{"compound": "CoRu6", "space_group": "R-3m, rhombohedral", "method": "DFT-PBEsol", "net spin moment [μ_B/atom]": 0.17}